DFT results

| compound | space group | system | lab value | theory | result |
|---|---|---|---|---|---|
| W$_3$Al$_2$O$_{12}$ | R32 | - | W3Al2O12 (Pbcn): density 5080 kg/m³ | PBE | volumetric mass density 4.94 g cm⁻³; energy relative to the most stable decomposition products 53 meV atom⁻¹; cohesive energy (E$_{coh}$) 6.47 eV atom⁻¹ |
| ScZrTi2N5 | Cm | - | - | PBEsol | volumetric mass density 4.88 g cm⁻³ |
| GaCuF$_6$ | P2$_1$/c | - | - | PBE | volumetric mass density 4.17 g cm⁻³; cohesive energy (E$_{coh}$) 3.60 eV atom⁻¹ |
| BaTaO2F3 | P21 | - | - | r2SCAN+rVV10 | volumetric mass density 6.57 g cm⁻³; energy relative to the most stable decomposition products 0 meV atom⁻¹; cohesive energy (E$_{coh}$) 6.41 eV atom⁻¹ |
| Na3AuN6 | P-3m1 | - | - | r2SCAN+rVV10 | volumetric mass density 3.63 g cm⁻³; energy relative to the most stable decomposition products 78 meV atom⁻¹; cohesive energy (E$_{coh}$) 3.73 eV atom⁻¹ |
| Sr2CrRhO6 | Cmc21 | - | - | r2SCAN+U | volumetric mass density 5.76 g cm⁻³; DOS at the Fermi level 0.533 per eV per atom |
| In$_4$RhRuLu$_3$ | P$\bar{6}$ | - | - | r²SCAN | volumetric mass density 10.29 g cm⁻³; cohesive energy (E$_{coh}$) 4.44 eV atom⁻¹; DOS at the Fermi level 0.50 per eV per atom |
| TiMnLiI$_6$ | P312 | - | - | r2SCAN+U+rVV10 | volumetric mass density 5.01 g cm⁻³; energy relative to the most stable decomposition products 71 meV atom⁻¹ |
| NiMn$_2$Li$_3$P$_3$ | P4/nmm | - | - | r²SCAN | volumetric mass density 3.42 g cm⁻³; energy relative to the most stable decomposition products 35 meV atom⁻¹; cohesive energy (E$_{coh}$) 3.60 eV atom⁻¹; DOS at the Fermi level 0.15 per eV per atom |
| AlAgCl$_5$ | C2/m | - | - | r2SCAN+rVV10 | volumetric mass density 2.78 g cm⁻³; energy relative to the most stable decomposition products 49 meV atom⁻¹; cohesive energy (E$_{coh}$) 3.18 eV atom⁻¹ |
| K$_4$P$_2$O$_7$ | R3m | - | K4P2O7 (phase not stated): density 2.33 g/cm³ | r²SCAN | volumetric mass density 2.40 g cm⁻³; cohesive energy (E$_{coh}$) 4.67 eV atom⁻¹ |
| Be3SiB2 | I-42d | - | - | r2SCAN+rVV10 | volumetric mass density 2.48 g cm⁻³; energy relative to the most stable decomposition products 2 meV atom⁻¹; cohesive energy (E$_{coh}$) 4.91 eV atom⁻¹ |
| Hg$_3$SO$_4$ | P$\bar{1}$ | - | - | r2SCAN+D4 | volumetric mass density 8.07 g cm⁻³; energy relative to the most stable decomposition products 16 meV atom⁻¹ |
| NiS$_3$ | P4/nmm | - | - | PBE | volumetric mass density 2.07 g cm⁻³; energy relative to the most stable decomposition products 147 meV atom⁻¹; cohesive energy (E$_{coh}$) 3.56 eV atom⁻¹ |
| rock salt CdTe | Fm$\bar{3}$m | - | CdTe (F-43m): density 5.85 g/cm³ (300 K); CdTe (β, F-43m): cohesive energy 2.08 eV per atom (298 K) | r2SCAN+rVV10 | volumetric mass density 7.22 g cm⁻³; energy relative to the most stable decomposition products 119 meV atom⁻¹; cohesive energy (E$_{coh}$) 2.31 eV atom⁻¹; DOS at the Fermi level 0.42 per eV per atom |
| YMnPt | Pnma | no spin | - | r²SCAN | volumetric mass density 10.02 g cm⁻³; cohesive energy (E$_{coh}$) 4.67 eV atom⁻¹; DOS at the Fermi level 1.061 per eV per atom |
| Pt$_2$LiK$_3$O$_6$ | C2/m | - | - | PBE | volumetric mass density 6.45 g cm⁻³; cohesive energy (E$_{coh}$) 3.97 eV atom⁻¹ |
| SnCsF$_3$ | R3m | - | - | r2SCAN+rVV10 | volumetric mass density 4.69 g cm⁻³; energy relative to the most stable decomposition products 68 meV atom⁻¹; cohesive energy (E$_{coh}$) 4.08 eV atom⁻¹ |
| CsNaO | R-3m | - | - | vdW-DF3-opt2 | volumetric mass density 4.13 g cm⁻³; energy relative to the most stable decomposition products 13 meV atom⁻¹ |
| NbYRa$_2$O$_6$ | Fm$\bar{3}$m | - | - | r²SCAN | volumetric mass density 7.78 g cm⁻³; energy relative to the most stable decomposition products -77 meV atom⁻¹; cohesive energy (E$_{coh}$) 6.38 eV atom⁻¹ |
| Al$_2$Ga$_3$Mn$_5$ | P4/mmm | - | - | r²SCAN | volumetric mass density 6.37 g cm⁻³; energy relative to the most stable decomposition products 2 meV atom⁻¹; cohesive energy (E$_{coh}$) 3.46 eV atom⁻¹; DOS at the Fermi level 0.35 per eV per atom |
| Cs2KAl3F12 | R-3m | - | - | r²SCAN | volumetric mass density 3.77 g cm⁻³; energy relative to the most stable decomposition products -13 meV atom⁻¹; cohesive energy (E$_{coh}$) 4.97 eV atom⁻¹ |
| SrLiI$_3$ | P3m1 | - | - | r2SCAN+rVV10 | volumetric mass density 3.92 g cm⁻³; energy relative to the most stable decomposition products 47 meV atom⁻¹; cohesive energy (E$_{coh}$) 3.25 eV atom⁻¹ |
| AgNi4O5 | C2/m | - | - | r²SCAN | volumetric mass density 7.27 g cm⁻³; cohesive energy (E$_{coh}$) 4.47 eV atom⁻¹ |